InRhCu$_{10}$ (Cm, no. 8) / WC (remark: doubtful: it includes the strain energy of another functional's geometry) / ΔE$_{mix}$ vs. Amm2 RhCu$_{5}$ and Amm2 InCu$_{5}$: -45.53 meV/atom